Simulation summary

Within HISS, F interstitial in amorphous InGaZnO4 (at a site where it rests at charge -1 as a fluoride ion, with F bonded to Ga at 1.99 Å, Zn at 2.32 Å, Fermi level at the conduction band minimum, against ½F2) (remark: a learned potential made the glass; not checked against measurements; one site in one model) is found to have an E_form, charge state -1 of -3.76 eV.

Within RPBE//rev-vdW-DF2, Ru(CH3C(O)CHC(CH2)O)(acac)(CO)2 adsorbed on Ru(10-11) (acac: acetylacetonate) (remark: the same calculation in rev-vdW-DF2 missed its lab check) is found to have a formation energy taking Ru(s), CH4(g), H2O(g) and H2(g) as the reference states of 15.34 eV.

a cyclo[CCHCHCHCH] adsorbate on Ni-terminated Ni2Si(100) in the δ phase (setting with b < a < c) was studied in r2SCAN+rVV10//rev-vdW-DF2 (remark: the same calculation in rev-vdW-DF2 missed its lab check), where its energy of formation from CH4(g) and H2(g) equals 5.96 eV.

CN/CoSi2(111) (Si-terminated) was studied in rev-vdW-DF2 (remark: this method missed its lab check), where its formation energy relative to CH4(g), NH3(g) and H2(g) equals 2.51 eV.

Within RPBE//rev-vdW-DF2, the SiHCl2 adsorbate on Ir(111) (remark: the same calculation in rev-vdW-DF2 missed its lab check) is found to have a formation energy relative to HCl(g), SiH4(g) and H2(g) of -2.21 eV.

Within DFT-r2SCAN, F interstitial in amorphous Ga-Zn-O (Ga:Zn = 1:5) (at a site where it rests at charge -1 as a fluoride ion, with F bonded to Zn at 1.98 Å, Zn at 2.05 Å, Fermi level at the conduction band minimum, against ½F2) (remark: a learned potential made the glass; not checked against measurements; one site in one model) is found to have an E_form, charge state -1 of -3.50 eV.

the SiClCH3 adsorbate on Mo(110) was studied in RPBE//rev-vdW-DF2 (remark: the same calculation in rev-vdW-DF2 missed its lab check; some starts fell apart, so it may be short-lived), where its E_form using CH4, SiH4, HCl and H2 gases as references equals -0.98 eV.

CH3C(CH2)(CH3)N on tetragonal MoSi2(112) with Si termination was studied in rev-vdW-DF2 (remark: this method missed its lab check; the surface itself rearranges), where its formation energy relative to CH4(g), NH3(g) and H2(g) equals 1.82 eV.

interstitial H near the interface of SiO2 on Si(001) under 1.5% biaxial compression (0.5 Å into the amorphous SiO2 from interface 1, bonded to 1 Si at charge +1, bonded to 1 Si at charge -1, Fermi level at the VBM of Si, against H2 molecules) was studied in DFT-r2SCAN (remark: one site in one model; not checked against measurements), where its E_form(q = +1) equals -0.42 eV.

Al(CH3)2 adsorbed on Al/Ni-terminated NiAl(110) precovered with 7.5 Cl per nm² (0.94 nm² cell) was studied in RPBE//rev-vdW-DF2 (remark: the same calculation in rev-vdW-DF2 missed its lab check on clean surfaces; the layer rearranges into a higher form than its reference, and a lower one may exist), where its formation energy referenced to solid Al and gas-phase CH4 and H2 equals 1.37 eV and its shift in adsorption energy vs. the clean surface (positive if weaker) equals 0.55 eV.

Within HSE06 (relaxed in HSE06), an interstitial N2 molecule in amorphous In-Ga oxide (In:Ga = 1:5) (at a site beside a void where it rests at charge 0 as an N2 molecule, with N bonded to no metal, and N bonded to no metal, Fermi level at the conduction band minimum, against N2 gas) (remark: a learned potential made the glass; not checked against measurements; without dispersion; one site in one model) is found to have an E_form, charge state 0 of 1.57 eV.

the CF3C(O)2CHC(CF3)O adsorbate on Rh(111) was studied in RPBE//rev-vdW-DF2 (remark: the same calculation in rev-vdW-DF2 missed its lab check), where its E_form using H2O, CH4, HF and H2 gases as references equals 13.12 eV.

Within RPBE//rev-vdW-DF2, B2/RuAl(100) (Al-terminated) (remark: the same calculation in rev-vdW-DF2 missed its lab check) is found to have an energy of formation from BH3(g) and H2(g) of 0.35 eV.

Al/Ir-terminated IrAl(110) with adsorbed COH was studied in r2SCAN+rVV10//rev-vdW-DF2 (remark: the same calculation in rev-vdW-DF2 missed its lab check), where its formation energy relative to CH4(g), H2O(g) and H2(g) equals 1.51 eV.

Within r2SCAN+rVV10//rev-vdW-DF2, IrCl(CO) adsorbed on Si-terminated IrSi(011) (axes b < a < c) (remark: the same calculation in rev-vdW-DF2 missed its lab check; some starts fell apart, so it may be short-lived) is found to have a formation energy referenced to solid Ir and gas-phase CH4, H2O, HCl and H2 of 0.50 eV.

Within RPBE//rev-vdW-DF2, surface-bound Mo(NH2)(HF)F2 on (001)-oriented, Mo/N-terminated beta-phase Mo2N (remark: the same calculation in rev-vdW-DF2 missed its lab check; some starts fell apart, so it may be short-lived) is found to have a formation energy taking Mo(s), HF(g), NH3(g) and H2(g) as the reference states of -2.08 eV.

N/Ti-terminated TiN(100) with adsorbed TiBr2 was studied in r2SCAN+rVV10//rev-vdW-DF2 (remark: the same calculation in rev-vdW-DF2 missed its lab check), where its formation energy referenced to solid Ti and gas-phase HBr and H2 equals -4.24 eV.

Within r2SCAN+rVV10//rev-vdW-DF2, CH3O adspecies on the Si-terminated (011) surface of PtSi (cell axes b < a < c) (remark: the same calculation in rev-vdW-DF2 missed its lab check) is found to have a formation energy relative to CH4(g), H2O(g) and H2(g) of -0.58 eV.

Within DFT-HSE06, V_O near the m-HfO2(001)/a-SiO2 interface (6.2 Å into the amorphous SiO2 from interface 2, at a site bonded to 2 Si, Fermi level at the VBM of monoclinic HfO2, against O2 molecules) (remark: one site in one model; includes a wider rearrangement of the stack; not converged with the cell's size; not checked against measurements) is found to have an E_form(q = +2) of 0.12 eV.

Within RPBE//rev-vdW-DF2, CHCCHCHC on the Si-terminated C49-TiSi2(021) surface (a < c < b) (remark: the same calculation in rev-vdW-DF2 missed its lab check) is found to have an energy of formation from CH4(g) and H2(g) of 7.21 eV.

the CH3CH(CH3)O adsorbate on Cu(111) was studied in rev-vdW-DF2 (remark: this method missed its lab check), where its formation energy relative to CH4(g), H2O(g) and H2(g) equals 1.67 eV.

an interstitial O2 molecule in amorphous In-Ga-Zn oxide (In:Ga:Zn = 2:1:1) (at a site beside a void where it rests at charge 0 as a triplet O2 molecule, with O bonded to no metal, and O bonded to Zn at 2.49 Å, Fermi level at the conduction band minimum, against O2 gas) was studied in HISS (remark: a learned potential made the glass; not checked against measurements, and a related check on crystals missed; without dispersion; one site in one model), where its E_form, charge state 0 equals 1.21 eV, its E_form, charge state -1 equals 0.11 eV and its E_form, charge state -2 equals -0.54 eV.

AlHCl adsorbed on Ni(111) was studied in rev-vdW-DF2 (remark: this method missed its lab check; some starts fell apart, so it may be short-lived), where its energy of formation from Al(s) and HCl(g) equals -2.21 eV.

Within DD-PBE0, an O2_i molecule in a-In-Ga-Zn-O at an In:Ga:Zn atomic ratio of 3:2:1 (at a site beside a void where it rests at charge 0 as a triplet O2 molecule, with O bonded to no metal, and O bonded to no metal, Fermi level at the conduction band minimum, against O2 gas) (remark: a learned potential made the glass; not checked against measurements, and a related check on crystals missed; without dispersion; one site in one model) is found to have an E_form, charge state 0 of 1.48 eV, an E_form, charge state -1 of 0.52 eV and an E_form, charge state -2 of -0.27 eV.